Simulation summary

We ran HSE06 on interstitial Ir in β-N₄Si₃ (charge -2, spin 1/2, about C3h symmetry, nucleus: Ir with 3 Si at 2.45 Å and 3 N at 2.57 Å, part of the defect and with the most spin) (remark: transition-metal guests' couplings missed their lab check; this charge is never the stable one; much of the isotropic part may be the PAW potential's error; the PAW potential made test molecules' isotropic parts too large; the orbital term is left out, and may be large; the isotropic part lacks core polarization; in a test radical the isotropic part was over 25% off the all-electron value) and found that its smallest-magnitude principal value of the ¹⁹³Ir hyperfine tensor is 2078 MHz, its principal ¹⁹³Ir hyperfine coupling constant (second largest in magnitude) is 2086 MHz and its largest-magnitude principal value of the ¹⁹³Ir hyperfine tensor is 2086 MHz.